Computed values

Formula, Space group, Case, Functional, Remark, Result
HfSiO4, I41/amd, "Al on Si's site, net spin 1 μB at charge 0 and 0 μB at charge -1", r²SCAN, the same atoms are lower as another defect; such values missed their lab check, "effective phonon frequency ħΩ for charge state 0 in the 0/-1 configuration coordinate diagram 24 meV; E_rel (q = -1, from the q = 0 geometry) 0.44 eV; Huang–Rhys factor in charge state -1, starting from the geometry of charge state 0 7.4; effective phonon frequency ħΩ for charge state -1 in the 0/-1 configuration coordinate diagram 32 meV; FWHM at 0 K of the luminescence from electron capture by a centre of charge 0 0.44 eV"
monoclinic HfO2, P21/c, "Fe on Hf's site, net spin 5 μB at charge +1 and 4 μB at charge 0", r²SCAN, the spin is unsure; one charge would lose its carrier to a band; such values missed their lab check, "effective phonon frequency ħΩ for charge state +1 in the +1/0 configuration coordinate diagram 20 meV; E_rel (q = 0, from the q = +1 geometry) 0.93 eV; Huang–Rhys factor in charge state 0, starting from the geometry of charge state +1 25; effective phonon frequency ħΩ for charge state 0 in the +1/0 configuration coordinate diagram 29 meV; FWHM at 0 K of the luminescence from electron capture by a centre of charge +1 0.52 eV"
sinoite (disilicon dinitride oxide), -, "substitutional aluminum impurity at the silicon site, spin-polarized, total moment 1 μB at charge state 0 and 0 μB at charge state -1", HSE, such values missed their lab check, "effective phonon frequency ħΩ for charge state 0 in the 0/-1 configuration coordinate diagram 54 meV; E_rel (q = -1, from the q = 0 geometry) 1.06 eV; Huang–Rhys factor in charge state -1, starting from the geometry of charge state 0 14; effective phonon frequency ħΩ for charge state -1 in the 0/-1 configuration coordinate diagram 65 meV; FWHM at 0 K of the luminescence from electron capture by a centre of charge 0 0.69 eV"
indium gallium zinc oxide, P2/m, "zinc vacancy defect next to hydrogen in an interstitial position, cation-ordered structure, total magnetic moment 1 μB for q = 0 and 0 μB for q = -1", HSE, one charge is never the lowest (negative U); such values missed their lab check, "effective phonon frequency ħΩ for charge state 0 in the 0/-1 configuration coordinate diagram 22 meV; E_rel (q = -1, from the q = 0 geometry) 1.50 eV; Huang–Rhys factor in charge state -1, starting from the geometry of charge state 0 44; effective phonon frequency ħΩ for charge state -1 in the 0/-1 configuration coordinate diagram 31 meV; FWHM at 0 K of the luminescence from electron capture by a centre of charge 0 0.45 eV"
β-Si3N4, P63/m, "interstitial C, net spin 1 μB at charge +1 and 2 μB at charge 0, in a metastable form at charge +1", DD-r²SCAN, one vibration describes it poorly; such values missed their lab check, "effective phonon frequency ħΩ for charge state +1 in the +1/0 configuration coordinate diagram 99 meV; Huang–Rhys factor in charge state 0, starting from the geometry of charge state +1 36; effective phonon frequency ħΩ for charge state 0 in the +1/0 configuration coordinate diagram 76 meV"
bixbyite indium sesquioxide, -, "substitutional aluminum impurity at the indium site, 6-coordinate In site, mean In–O bond length 2.19 Å, spin-only moments 1 μB (charge +1) and 0 μB (charge 0), charge 0 in a higher-lying local minimum", DD-r²SCAN, such values missed their lab check, "effective phonon frequency ħΩ for charge state +1 in the +1/0 configuration coordinate diagram 31 meV; E_rel (q = 0, from the q = +1 geometry) 1.52 eV; Huang–Rhys factor in charge state 0, starting from the geometry of charge state +1 37; effective phonon frequency ħΩ for charge state 0 in the +1/0 configuration coordinate diagram 38 meV; FWHM at 0 K of the luminescence from electron capture by a centre of charge +1 0.58 eV"
α-gallium(III) nitride, -, "substitutional boron impurity at the gallium site, spin-polarized, total moment 1 μB at charge state +1 and 0 μB at charge state 0", HSE, such values missed their lab check, "effective phonon frequency ħΩ for charge state +1 in the +1/0 configuration coordinate diagram 36 meV; E_rel (q = 0, from the q = +1 geometry) 1.37 eV; Huang–Rhys factor in charge state 0, starting from the geometry of charge state +1 23; effective phonon frequency ħΩ for charge state 0 in the +1/0 configuration coordinate diagram 56 meV; FWHM at 0 K of the luminescence from electron capture by a centre of charge +1 0.38 eV"
α-quartz SiO2, P3221, "vacancy of O next to a vacancy of Si, net spin 0 μB at charge +2 and 1 μB at charge +1, in a metastable form at charge +2", HSE, a lower electronic state was found; it has rearranged away from the named sites; one charge is never the lowest (negative U); an unsure charge correction; one vibration describes it poorly; such values missed their lab check, "effective phonon frequency ħΩ for charge state +2 in the +2/+1 configuration coordinate diagram 48 meV; Huang–Rhys factor in charge state +1, starting from the geometry of charge state +2 110; effective phonon frequency ħΩ for charge state +1 in the +2/+1 configuration coordinate diagram 35 meV"
diamond-cubic germanium, -, "substitutional carbon dopant next to hydrogen in an interstitial position, total spin moment of 1 μB in the 0 charge state and 0 μB in the -1 charge state, with a metastable structure in the 0 charge state", HSE, it has rearranged away from the named sites; such values missed their lab check, "effective phonon frequency ħΩ for charge state 0 in the 0/-1 configuration coordinate diagram 12 meV; E_rel (q = -1, from the q = 0 geometry) 0.35 eV; Huang–Rhys factor in charge state -1, starting from the geometry of charge state 0 24; effective phonon frequency ħΩ for charge state -1 in the 0/-1 configuration coordinate diagram 15 meV; FWHM at 0 K of the luminescence from electron capture by a centre of charge 0 0.17 eV"
ordered Hf0.5Zr0.5O2, Pc, "substitutional magnesium impurity at the hafnium site, spin-polarized, total moment 1 μB at charge state -1 and 0 μB at charge state -2", r²SCAN, one charge is never the lowest (negative U); such values missed their lab check, "effective phonon frequency ħΩ for charge state -1 in the -1/-2 configuration coordinate diagram 30 meV; E_rel (q = -2, from the q = -1 geometry) 1.17 eV; Huang–Rhys factor in charge state -2, starting from the geometry of charge state -1 26; effective phonon frequency ħΩ for charge state -2 in the -1/-2 configuration coordinate diagram 39 meV; FWHM at 0 K of the luminescence from electron capture by a centre of charge -1 0.57 eV"